a free-standing (001) slab of polar orthorhombic (Pca21) HfO₂ with 6 cation layers (polar c axis, 2 H₂O adsorbed on each surface per 26 Å² cell, surfaces labeled by the as-cut polarization) was studied in r2SCAN+rVV10 (remark: not checked against measurements; the film left that phase as it relaxed, and what it became depends on the search), where its excess stress per face along the cell's 5.01 Å edge (positive if tensile) equals -9.78 N/m, its excess stress per face perpendicular to the cell's 5.01 Å edge (positive if tensile) equals -5.90 N/m and its magnitude of the shear excess stress per face along the cell's 5.01 Å edge equals 0.01 N/m.